First-principles data

Q: What does r²SCAN+rVV10 give for LuNaTe2 (I41/amd, tetragonal)?
A: The volume is 29.4 Å³ per atom.

Task: estimate the HSE result for AuCs2F6K (I4/mmm, tetragonal).
Answer: calculated band gap 3.11 eV

Task: estimate the r²SCAN+U result for tetragonal O3PbV.
Answer: largest atomic moment 0.71 μB, magnetisation 0.00 T and lead of parallel spins over the best other order -16 meV per magnetic atom

Task: estimate the r²SCAN+rVV10 result for BaBr6Ca2 (C2/c, monoclinic).
Answer: net magnetic moment 0.00 μB per atom

Q: What does r²SCAN give for CuZn3AlTe5 (C2221)?
A: The density is 5.47 g/cm³ and the cohesive energy is 2.83 eV/atom.

Q: What does r²SCAN+rVV10 give for Br6MgPd (Fdd2, orthorhombic)?
A: The calculated band gap is 1.06 eV.

Q: What does r²SCAN give for O2Si (I4/mcm, tetragonal)?
A: The net magnetic moment is 0.00 μB per atom.

Task: estimate the r²SCAN result for LaPd3Si2 (Imma, orthorhombic).
Answer: largest atomic moment 0.10 μB, magnetisation 0.03 T, size of the spin polarisation at Fermi level 1 % and lead of parallel spins over the best other order 10 meV per magnetic atom